Calculated properties

Within r2SCAN+rVV10, an uncharged 180° domain wall in an SnS-type monolayer of Sn2SSe (Sn and S above, Sn and Se below) (started on a row with a lower metal, two walls per 10 cells) (remark: not checked against measurements; the wall may be at a saddle, and functionals differ widely) is found to have a wall energy (negative if stripes are preferred) of 55.86 meV/Å, a wall width (from the steepest gradient between rows) of 5.2 Å and a peak polar displacement between the walls as a share of the uniform layer's of 1.